Computed values

- wurtzite GaN, sulfur at the nitrogen position complexed with iron at the gallium position, charge 0, spin 2, about Cs symmetry, nucleus: Ga with 4 N at 1.91 to 1.97 Å, 3.23 Å from the atom with the most spin, mean of 2 alike: PBEsol on HSE06 geometries (remark: the isotropic part lacks core polarization) gallium-69 contact hyperfine constant 15.3 MHz, b(⁶⁹Ga) (axial hf term, A∥ = a + 2b) 0.99 MHz
- β-Ga2O3, interstitial carbon atom, charge +1, spin 1/2, about C1 symmetry, nucleus: Ga with 3 O at 1.82 to 1.86 Å and 1 C at 1.89 Å, 1.89 Å from the atom with the most spin: PBEsol on HSE06 geometries (remark: this charge is never the stable one; the isotropic part lacks core polarization) gallium-69 contact hyperfine constant -64.5 MHz, b(⁶⁹Ga) (axial hf term, A∥ = a + 2b) 12.3 MHz